Crystal, Symmetry, Functional, Remark, K_0 [GPa]
FeRe₂MnB₄, "Pm, monoclinic", PET-OMat-S (machine-learned potential), -, 277
AlV₂, "Cmcm, orthorhombic", PET-MAD-S 1.6 (machine-learned potential), -, 139
In4SnGeS2, I-4, PET-OMAD-S+D3(BJ) (machine-learned potential), -, 49
Cu₂Ti₂Si₂AsP, "P4mm, tetragonal", PET-OMat-S (machine-learned potential), -, 123
Ga2Al4N5As, Cm, DFT-PBEsol, -, 155
Sr2ZnGa3, Pmm2, DFT-PBEsol, doubtful: it relaxed to a cell whose proportions differ from the given one's by over 8%, 43
HfV2Al3In, Fmm2, DFT-HSE06, -, 135
HgBa₂O₂Cl₂, "C2/m, monoclinic", DFT-PBEsol, -, 40
KLi2Sb, R-3m, DFT-PBEsol, -, 18
Sc₄Sb₃Se, "Cmmm, orthorhombic", HISS, -, 77
Ga₆P₂AsSb₃, "P3m1, trigonal", GAM, -, 49
Au₂CuAsSe₄, "I4̄2m, tetragonal", MACE-MPA-0 (machine-learned potential), -, 51